Computed values

formula & symmetry & case & method & result & experimental value \\
\hline
Au$_5$Cs$_4$Rb & #87 & - & r²SCAN & ρ$_{calc}$ 5.68 g/cm3; decomposition energy (negative if stable) 62 meV atom⁻¹; cohesive energy 2.35 eV per atom & - \\
Al$_6$MgNb$_6$O$_{18}$ & #148 & - & r²SCAN & ρ$_{calc}$ 4.92 g/cm3; cohesive energy 6.57 eV per atom & - \\
Cu$_5$Sb$_3$Th & #194 & - & r2SCAN+rVV10 & ρ$_{calc}$ 8.40 g/cm3; decomposition energy (negative if stable) 225 meV atom⁻¹; cohesive energy 4.03 eV per atom; density of states at the Fermi energy 0.34 per eV per atom & - \\
Ti5Ta4N7 & R-3m & - & r²SCAN & ρ$_{calc}$ 10.07 g/cm3; decomposition energy (negative if stable) 36 meV atom⁻¹; cohesive energy 7.11 eV per atom; density of states at the Fermi energy 0.43 per eV per atom & - \\
Ca$_3$O$_5$Zr & #12 & - & r²SCAN & ρ$_{calc}$ 3.66 g/cm3; decomposition energy (negative if stable) 72 meV atom⁻¹; cohesive energy 6.27 eV per atom & - \\
Nb$_4$Si & #148 & no spin & r²SCAN & ρ$_{calc}$ 7.86 g/cm3; cohesive energy 6.43 eV per atom; density of states at the Fermi energy 0.826 per eV per atom & Nb4Si (phase not stated): density 8.01 g/cm³ (pycnometric) \\
Ir2VO7 & P21/c & - & r2SCAN+rVV10 & ρ$_{calc}$ 8.38 g/cm3; decomposition energy (negative if stable) 63 meV atom⁻¹; cohesive energy 5.42 eV per atom; density of states at the Fermi energy 0.32 per eV per atom & - \\
chromium monoarsenide (CrAs) & #194 & - & r2SCAN+rVV10 & ρ$_{calc}$ 6.38 g/cm3; cohesive energy 3.81 eV per atom; density of states at the Fermi energy 0.32 per eV per atom & CrAs (B31 (MnP type), Pnma): density 6.81 g/cm³ \\
CRu$_7$ & #166 & no spin & r²SCAN & ρ$_{calc}$ 11.85 g/cm3; cohesive energy 6.39 eV per atom; density of states at the Fermi energy 0.659 per eV per atom & - \\
BHf$_2$NaO$_6$ & #14 & - & r²SCAN & ρ$_{calc}$ 7.23 g/cm3; cohesive energy 6.93 eV per atom & - \\
GaS$_5$SnTa & #147 & no spin & r2SCAN+rVV10 & ρ$_{calc}$ 5.06 g/cm3; cohesive energy 4.60 eV per atom; density of states at the Fermi energy 0.26 per eV per atom & - \\
Fe$_2$RhRu$_3$Sn$_2$ & #224 & - & r²SCAN & ρ$_{calc}$ 10.57 g/cm3; decomposition energy (negative if stable) -22 meV atom⁻¹; cohesive energy 5.22 eV per atom; density of states at the Fermi energy 0.22 per eV per atom & - \\
CCuGe & #143 & - & r²SCAN & ρ$_{calc}$ 5.43 g/cm3; decomposition energy (negative if stable) 70 meV atom⁻¹; cohesive energy 5.06 eV per atom; density of states at the Fermi energy 0.14 per eV per atom & - \\
CGa$_7$ & #2 & - & r²SCAN & ρ$_{calc}$ 5.71 g/cm3; decomposition energy (negative if stable) 37 meV atom⁻¹; cohesive energy 3.40 eV per atom; density of states at the Fermi energy 0.14 per eV per atom & - \\
Cr$_4$LiMg$_2$ScSi$_4$ & #6 & - & r²SCAN & ρ$_{calc}$ 3.44 g/cm3; decomposition energy (negative if stable) 118 meV atom⁻¹; cohesive energy 3.68 eV per atom; density of states at the Fermi energy 0.28 per eV per atom & - \\
Mn4ZnGa & P3m1 & - & r²SCAN & ρ$_{calc}$ 6.80 g/cm3; decomposition energy (negative if stable) 34 meV atom⁻¹; cohesive energy 2.99 eV per atom; density of states at the Fermi energy 0.50 per eV per atom & - \\
RhTaZn & #129 & - & r²SCAN & ρ$_{calc}$ 12.84 g/cm3; decomposition energy (negative if stable) 89 meV atom⁻¹; cohesive energy 5.35 eV per atom; density of states at the Fermi energy 0.49 per eV per atom & - \\
Tl2Sn2TaO5 & P21/c & - & r²SCAN & ρ$_{calc}$ 7.75 g/cm3; decomposition energy (negative if stable) 46 meV atom⁻¹; cohesive energy 5.04 eV per atom; density of states at the Fermi energy 0.04 per eV per atom & - \\
Ca$_2$H$_6$Ru & #225 & - & r²SCAN & ρ$_{calc}$ 3.35 g/cm3; decomposition energy (negative if stable) -265 meV atom⁻¹; cohesive energy 3.43 eV per atom & density 3.32 g/cm³ (fluorite-type metal lattice) \\
Cl$_7$CoFeHo & #5 & - & r2SCAN+U+rVV10 & ρ$_{calc}$ 3.87 g/cm3; decomposition energy (negative if stable) 17 meV atom⁻¹ & - \\
Cu$_2$F$_{18}$Sc$_3$Sr$_3$Zn & #2 & no spin & r²SCAN & ρ$_{calc}$ 4.35 g/cm3; cohesive energy 5.19 eV per atom; density of states at the Fermi energy 0.021 per eV per atom & - \\
O$_4$OsSb & #11 & - & r²SCAN & ρ$_{calc}$ 8.02 g/cm3; decomposition energy (negative if stable) 109 meV atom⁻¹; cohesive energy 4.84 eV per atom & - \\
ScSbF6 & Imm2 & - & r2SCAN+rVV10 & ρ$_{calc}$ 3.81 g/cm3; decomposition energy (negative if stable) 47 meV atom⁻¹; cohesive energy 4.89 eV per atom & - \\
FeCoAu2 & P4/nmm & - & r²SCAN & ρ$_{calc}$ 14.56 g/cm3; decomposition energy (negative if stable) 21 meV atom⁻¹; cohesive energy 4.15 eV per atom; density of states at the Fermi energy 0.31 per eV per atom & - \\
O$_6$SnTiY$_2$ & #148 & - & r2SCAN+rVV10 & ρ$_{calc}$ 5.04 g/cm3; decomposition energy (negative if stable) 115 meV atom⁻¹; cohesive energy 6.65 eV per atom & - \\
Mo$_4$N$_5$Y & #13 & - & r²SCAN & ρ$_{calc}$ 7.40 g/cm3; decomposition energy (negative if stable) 115 meV atom⁻¹; cohesive energy 5.80 eV per atom; density of states at the Fermi energy 0.25 per eV per atom & - \\
Fe$_2$O$_5$Tc & #15 & - & r2SCAN+U & ρ$_{calc}$ 5.60 g/cm3; decomposition energy (negative if stable) 19 meV atom⁻¹ & - \\
CaCuO$_2$ & #5 & - & r2SCAN+U & ρ$_{calc}$ 4.16 g/cm3; decomposition energy (negative if stable) 180 meV atom⁻¹ & - \\
Ti2TcO6 & P-31m & - & r²SCAN & ρ$_{calc}$ 5.15 g/cm3; decomposition energy (negative if stable) 69 meV atom⁻¹; cohesive energy 6.33 eV per atom & - \\
Y2W2O7 & C2 & - & r2SCAN+U & ρ$_{calc}$ 7.98 g/cm3; decomposition energy (negative if stable) 152 meV atom⁻¹ & - \\
Al$_2$BRu$_2$Sm & #123 & - & r²SCAN & ρ$_{calc}$ 7.16 g/cm3; decomposition energy (negative if stable) -28 meV atom⁻¹; density of states at the Fermi energy 0.41 per eV per atom & - \\
Fe$_2$MgY & #51 & - & r²SCAN & ρ$_{calc}$ 4.62 g/cm3; decomposition energy (negative if stable) 57 meV atom⁻¹; cohesive energy 3.79 eV per atom; density of states at the Fermi energy 0.80 per eV per atom & - \\